Computed values

1. gas-phase formation of WBr2Cl3 and HBr from WBr3Cl2 and HCl by protonolysis: r2SCAN-D4//ωB97X-D3(BJ) (remark: the same calculation in ωB97M-V missed its lab check on transition metals' reaction enthalpies; strong spin-orbit coupling is left out) reaction enthalpy at 298 K 0.9 kJ/mol
2. gas-phase abstraction Mo((CH3)3CN)2(N(CH3)2)2 + OH → Mo(CH3C(CH2)(CH3)N)((CH3)3CN)(N(CH3)2)2 + H2O: PBE0-D3(BJ)//ωB97X-D3(BJ) (remark: the same calculation in ωB97M-V missed its lab check on transition metals' reaction enthalpies; a species has a lower, rearranged form) reaction enthalpy at 298 K -63.5 kJ/mol
3. gas-phase ligand exchange TaCp(CO)4 + AlCl3 → TaCl(CO)4 + AlCpCl2: PW6B95-D3(BJ)//ωB97X-D3(BJ) (remark: not checked against measurements) reaction enthalpy at 298 K 138.9 kJ/mol
4. the gas-phase oxidative addition Mo(CH2CHCHCH2)2 + CH4 → MoH(CH2CHCHCH2)2(CH3): PW6B95-D3(BJ)//ωB97X-D3(BJ) (remark: the same calculation in ωB97M-V missed its lab check on transition metals' reaction enthalpies) reaction enthalpy at 298 K -14.8 kJ/mol
5. the gas-phase oxygen transfer Pt(CH3)2(CO) + N2O → PtO(CH3)2(CO) + N2: ωB97M-V//ωB97X-D3(BJ) (remark: this method missed its lab check on transition metals' reaction enthalpies) reaction enthalpy at 298 K -50.3 kJ/mol, Gibbs energy of reaction at 100 °C and 1 bar -48.2 kJ/mol, Gibbs energy of reaction at 200 °C and 1 bar -48.0 kJ/mol, Gibbs energy of reaction at 300 °C and 1 bar -48.0 kJ/mol, Gibbs energy of reaction at 400 °C and 1 bar -48.0 kJ/mol
6. insertion ScCl3(g) + GeH2(g) → Sc(GeH2Cl)Cl2(g): CCSD(T)//ωB97X-D3(BJ) (remark: the same calculation in ωB97M-V missed its lab check on transition metals' reaction enthalpies; the bond is only partly broken in the product) reaction enthalpy at 298 K -140.7 kJ/mol
7. ligand redistribution HfF4(g) + BBr3(g) → HfBrF3(g) + BBr2F(g): ωB97M-V//ωB97X-D3(BJ) (remark: not checked against measurements) reaction enthalpy at 298 K -48.1 kJ/mol, Gibbs energy of reaction at 100 °C and 1 bar -55.3 kJ/mol, Gibbs energy of reaction at 200 °C and 1 bar -57.0 kJ/mol, Gibbs energy of reaction at 300 °C and 1 bar -58.7 kJ/mol, Gibbs energy of reaction at 400 °C and 1 bar -60.3 kJ/mol
8. gas-phase protolysis Ir(acac)(cod) + HN(CH3)2 → Ir(N(CH3)2)(cod) + Hacac, Hacac: acetylacetone (enol), acac: acetylacetonate, cod: 1,5-cyclooctadiene: ωB97M-V//ωB97X-D3(BJ) (remark: this method missed its lab check on transition metals' reaction enthalpies) reaction enthalpy at 298 K 167.1 kJ/mol, Gibbs energy of reaction at 100 °C and 1 bar 157.0 kJ/mol, Gibbs energy of reaction at 200 °C and 1 bar 154.2 kJ/mol, Gibbs energy of reaction at 300 °C and 1 bar 151.5 kJ/mol, Gibbs energy of reaction at 400 °C and 1 bar 148.7 kJ/mol